- rhombohedral PdAu intermetallic in R-3m, #166, (01-12) face: r2SCAN+rVV10 vacuum work function 5.40 eV
- (011)-oriented orthorhombic Pd4GeSb surface in Pnma, #62: DFT (r2SCAN) vacuum work function 4.55 eV
- (111)-oriented L12 InNi3 surface: DFT (r2SCAN) vacuum work function 4.61 eV
- Cd2InBi5 in Cm, (010) surface: RPBE vacuum work function 3.88 eV